{"formula": "Ga-doped monoclinic Hf₀.₅Zr₀.₅O₂ (P21/c) with Ga on 6.25% of cation sites and charge-compensating vacancies on 1.56% of O sites", "case": "clamped to the polar phase's (111) plane at +2% biaxial strain, in its own lowest orientation, one quasi-random Hf15Zr15Ga2O63 cell", "xc": "r2SCAN+rVV10", "mass density ρ [g cm⁻³]": 8.077, "effective polar phonon wavenumber [cm⁻¹]": 309}
{"formula": "molybdenum nitride Mo₂N", "sg": "I4₁/amd", "case": "randomly distributed Cl_N substitutional defects, 3.1 per 100 lattice sites, or 9% of the N sites", "xc": "PBEsol", "remark": "the perfect host distorts too; even the perfect host changes shape in PBEsol, so it may not keep this structure; not fully relaxed", "ρ_calc [g cm⁻³]": 9.44, "ΔV/V_0 vs. the defect-free crystal with equal site count (uncertainty ≥ 0.5 percentage points) [%]": 2.5}
{"formula": "Li/P co-substituted wurtzite AlN with cation-site fractions of 12.5% Li and 12.5% P", "case": "stress-free, one quasi-random Al36Li6P6N48 cell", "xc": "r2SCAN+rVV10", "mass density ρ [g cm⁻³]": 3.160, "effective frequency of polar phonons polarised perpendicular to c [cm⁻¹]": 591, "effective IR-active phonon frequency for E ∥ c [cm⁻¹]": 538}
{"formula": "ZrO₂, polar orthorhombic Pca21 structure, O sublattice 1.56% vacant with no charge compensation", "case": "stress-free, Zr32O63 cell", "xc": "r2SCAN+rVV10", "mass density ρ [g cm⁻³]": 6.023, "effective polar phonon wavenumber [cm⁻¹]": 309}
{"formula": "tantalum carbide TaC", "sg": "Fm3̄m", "case": "randomly distributed N_C substitutional defects, 2.9 per 100 lattice sites, or 6% of the C sites", "xc": "PBEsol", "ρ_calc [g cm⁻³]": 14.7, "ΔV/V_0 vs. the defect-free crystal with equal site count (uncertainty ≥ 0.5 percentage points) [%]": -0.2}
{"formula": "ZrO₂ in the tetragonal P42/nmc structure with Fe replacing 6.25% of the cations, charge-balanced by vacancies on 1.56% of the O sites", "case": "stress-free, one quasi-random Zr30Fe2O63 cell", "xc": "r2SCAN+rVV10", "mass density ρ [g cm⁻³]": 5.989}
{"formula": "ZrO₂, tetragonal, S.G. P42/nmc, cation sites 12.5% Sc and 12.5% Ta", "case": "stress-free, one quasi-random Zr24Sc4Ta4O64 cell", "xc": "r2SCAN+rVV10", "mass density ρ [g cm⁻³]": 6.407, "effective polar phonon wavenumber [cm⁻¹]": 205}
{"formula": "La-doped polar orthorhombic (Pca2_1) ZrO₂ with La on 6.25% of cation sites, compensating vacancies on 1.56% and uncompensated vacancies on 3.12% of the O sites", "case": "stress-free, one quasi-random Zr30La2O61 cell", "xc": "r2SCAN+rVV10", "mass density ρ [g cm⁻³]": 6.022}
{"formula": "Mo", "sg": "Im-3m", "case": "randomly placed interstitial O atoms, 3.0 per 100 lattice sites", "xc": "PBEsol", "ρ_calc [g cm⁻³]": 10.4, "ΔV/V_0 vs. the defect-free crystal with equal site count (uncertainty ≥ 0.5 percentage points) [%]": 1.6}
{"formula": "tantalum silicide TaSi₂", "sg": "P6₂22", "case": "randomly distributed Si_Ta substitutional defects, 5.8 per 100 lattice sites, or 17% of the Ta sites", "xc": "PBEsol", "remark": "many defects may have changed form on relaxing", "ρ_calc [g cm⁻³]": 8.09, "ΔV/V_0 vs. the defect-free crystal with equal site count (uncertainty ≥ 0.5 percentage points) [%]": 0.6}
{"formula": "amorphous Ir₄₅Ta₅₅", "case": "without spin", "xc": "RPBE on rescaled r2SCAN cells", "remark": "not checked against measurements; a learned potential made the glass", "material density [g cm⁻³]": 17.83}
{"formula": "amorphous Ni₆₀Nb₄₀", "case": "without spin", "xc": "RPBE on rescaled r2SCAN cells", "remark": "not checked against measurements; a learned potential made the glass", "material density [g cm⁻³]": 8.51}
{"formula": "Hf₀.₅Zr₀.₅O₂, tetragonal, S.G. P42/nmc, cation sites 6.25% Y and 6.25% Ta", "case": "clamped to the polar phase's (001) plane at 0% biaxial strain, in its own lowest orientation, one quasi-random Hf14Zr14Y2Ta2O64 cell", "xc": "r2SCAN+rVV10", "mass density ρ [g cm⁻³]": 8.224, "effective polar phonon wavenumber [cm⁻¹]": 170}